First-principles data

Calculations on Ti(CH3)2Cp2 adsorbed on Al-terminated Al3Ti(110) precovered with 2.7 CH3CH(CH2)CH3 per nm² (1.87 nm² surface supercell) with optB88-vdW//rev-vdW-DF2 (remark: the same calculation in rev-vdW-DF2 missed its lab check on clean surfaces; the program warned about an electronic state; an adsorbed state may be short-lived; it may split as it lands) yield an adsorption energy (negative if bound) of -1.21 eV.

Calculations on a C atom (in C3H9Si; bonded to 3 H and Si; one of 3 alike) of the adsorbed product of the step SiMe3(NMe2) → SiMe3* + NMe2* on pristine MgO(100) (0.71 nm⁻² coverage) with r2SCAN ΔSCF on r2SCAN+rVV10 geometries (remark: its lab check passed, but had no case like this; the product may have lower forms) yield a core-level C 1s binding energy (from the vacuum level of the adsorbate-free surface, calibrated to one measured line) of 288.45 eV.

Calculations on wurtzite-structure GaN containing 8.33 at.% magnesium and 8.33 at.% hafnium relative to total cations (film orientation (0001), +2% biaxial strain, Ga40Mg4Hf4N48 simulation cell, one quasi-random structure) with r2SCAN+rVV10 yield an effective coordination number of N of 3.9 and a mean bond length of N of 1.983 Å.

With optB86b-vdW, we obtain for an antiparallel bilayer of PtSe2 on HfS2 midway between AbC AcB and AbC BaC stacking (atomic planes listed from the bottom, A/B/C for anions, layers strained to share one in-plane unit cell) (remark: not checked against measurements) an electrostatic potential step (vacuum above minus below) of -19.4 mV.